crystal	space group	case	measured	theory	calculated electronic band gap [eV]
Ni₂HfSi₂	I4/mmm, No. 139	-	-	HSE06	0.00
InAl3SbAs3	P3m1	-3% biaxial strain in the (10-10) plane	-	LDA	0.25
Al₄GaInP₂As₄	Cm, No. 8	under biaxial strain of +1% in the (100) plane	-	mTASK	2.66
CdZn₃SSe₂Te	Pm, No. 6	-	-	LC-ωPBE	6.21
CdNaP	P6₃/mmc, No. 194	-	-	HSE06	1.04
Bi2Ti4O11	C2/m	+1% biaxial strain in the (001) plane	unstrained Bi2Ti4O11 (monoclinic, C2/c): optical gap 3.24 eV (powder, UV-Vis diffuse reflectance)	HSE06	3.56
LuAlSi2O7	C2	-	-	AM05	4.90
PdGeTe₄	P2/m, No. 10	-	-	optPBE-vdW	0.00
KCsSb₂SSe₃	P1, No. 1	under biaxial strain of -2.25% in the (001) plane	-	HSE06	2.26
HgPbS2	Cm	-	-	PBEsol+U	1.04
SnTi₄GeAs₂Te₄	I-42m, No. 121	under 4.5 GPa pressure	-	BEEF-vdW	0.00
BiFeLa₃	R3m, No. 160	under biaxial strain of -2% in the (0001) plane	-	HSE06	0.00